We ran AM05 on Ag$_{5}$In (space group P-62m, No. 189) and found that its density of states N(E) averaged over approximately E$_{F}$ ± 0.2 eV is 0.275 states/eV per atom.

When MgRuAl (space group Pmmm) is calculated with DFT (LDA), the heat of formation is -0.22 eV per atom.

When LaCo$_{2}$Ga$_{2}$B (space group P4/mmm, No. 123) (+1.12% shear strain between [100] and [001]) is calculated with DFT-PBEsol, the net spin moment is 0.23 μB per atom.

When Hf$_{2}$Si (space group I4/mcm, No. 140) is calculated with DFT (r2SCAN), the lattice parameter a is 6.559 angstrom, the c-axis length is 5.168 angstrom, the volumetric mass density is 11.50 g/cm³ and the average nearest-neighbor distance ⟨d$_{NN}$⟩ is 2.723 angstrom. Experimentally, it has a = 6.48, c = 5.21 Å (tetragonal) and a density of 11.685 g/cm³ (X-ray).

We ran rev-vdW-DF2 on SnHg$_{2}$Cd$_{2}$S$_{5}$ (space group Imm2, No. 44) and found that its heat of formation is -0.39 eV per atom.

When Ca$_{2}$ScNbO$_{6}$ (space group Fm-3m, No. 225) is calculated with hybrid DFT (HSE06), the calculated lowest direct bandgap is 4.335 eV.

When ordered Bi$_{2}$Se$_{0.5}$Te$_{2.5}$ (space group C2/m, No. 12) is calculated with PET-OMat-S (machine-learned potential) (remark: without LO-TO splitting), the highest Γ-point phonon frequency is 142 1/cm.

When WRhNi$_{4}$ (space group F-43m, No. 216) is calculated with DFT (r2SCAN), the electron-phonon coupling strength λ is 0.271 and the electron mean free path λ (300 K) is 3.690 nm.

When LaMnFeGe$_{2}$ (space group I-4m2, No. 119) (on the lattice of LaMnFeSi2) is calculated with MS1 (remark: doubtful: a control may not isolate what it is meant to, or may not be quite as described), the density of states N(E) averaged over approximately E$_{F}$ ± 0.2 eV is 0.453 states/eV per atom, the spin polarisation near the Fermi level is 7.04 % and the max. atomic spin moment m$_{s}$ is 3.469 μ_B.

When Na$_{7}$TaO$_{6}$ (space group R3, No. 146) is calculated with MACE-MPA-0+D3(BJ) (machine-learned potential), the heat of formation is -1.97 eV per atom.

We ran DFT (r2SCAN) on Ti5In (space group P-62m) (-0.5% biaxial strain in the (0001) plane) and found that its mean atomic volume is 17.7 Å³ per atom.

We ran hybrid DFT (HSE06) on NbCo$_{2}$Zn (space group Fm-3m, No. 225) (+2.4% biaxial strain in the (001) plane, other dimensions held) and found that its calculated energy band gap is 0.00 eV.

When WTi$_{5}$ (space group R32, No. 155) is calculated with DFT (r2SCAN), the heat of formation is 0.09 eV per atom.

When Sr$_{2}$ZnO$_{2}$Br$_{2}$ (space group C2/m, No. 12) (-1% biaxial strain in the (100) plane) is calculated with hybrid DFT (HSE06), the calculated energy band gap is 5.14 eV.

We ran DFT-PBEsol on Cd$_{4}$S$_{2}$SeTe (space group I-4, No. 82) and found that its harmonic mean of the directional hole effective masses is 0.207 m_e, its Voigt–Reuss–Hill shear modulus is 15.96 GPa, its aggregate Young's modulus Y (VRH) is 43.53 GPa, its stiffness matrix element C11 is 65.66 GPa and its stiffness matrix element C12 is 46.93 GPa.

We ran HISS on CaRhNi (space group Imma) and found that its calculated energy band gap is 0.00 eV.

When FeF4 (space group Cmmm) (+1.5% uniaxial strain along [100], other dimensions held) is calculated with LC-ωPBE (remark: not the ground state), the calculated energy band gap is 8.26 eV.

We ran PET-OMAD-S (machine-learned potential) on CdHg3STe3 (space group Amm2) (-0.8% biaxial strain in the (001) plane) and found that its mean atomic volume is 31.9 Å³ per atom.

When HfMo$_{2}$C$_{2}$N (space group P3m1, No. 156) is calculated with DFT (r2SCAN), the volumetric mass density is 10.11 g/cm³, the average nearest-neighbor distance ⟨d$_{NN}$⟩ is 2.146 angstrom, the lattice parameter a is 3.206 angstrom, the c-axis length is 7.536 angstrom and the average Mo-site bond length (6 nearest neighbors) is 2.250 angstrom.

When HfCuGa$_{2}$ (space group P4/mmm, No. 123) is calculated with DFT-PBEsol, the mean atomic volume is 15.4 Å³ per atom.

We ran DFT-PBEsol on K2PtO2 (space group Cmc21) and found that its lowest Γ-point phonon frequency excluding acoustic modes (imaginary reported as negative) is 14.99 1/cm, its ε$_{∞}$ (isotropic average) is 4.256 and its polarization-averaged long-wavelength refractive index is 2.063.

We ran DFT (r2SCAN) on rhombohedral Cd5SSeTe3 (space group R3m, No. 160) (-1.6% uniaxial deformation along [0001]) and found that its ΔE vs. the undeformed cell is 1.404 meV per atom and its applied uniaxial stress (σ > 0 for tension) is -0.875 GPa.

When Sr$_{2}$Au$_{3}$Ge (space group R-3m, No. 166) (+1.5% biaxial strain in the (0001) plane) is calculated with DFT-PBEsol, the lowest Γ-point phonon frequency excluding acoustic modes (imaginary reported as negative) is 42.25 1/cm.

We ran HSE12 on ZrO$_{2}$ (space group P4$_{2}$/nmc, No. 137) (+1% uniaxial strain along [100]) and found that its calculated energy band gap is 6.16 eV. Experimentally, unstrained ZrO2 (tetragonal, P42/nmc) has a band gap of 5.8 eV.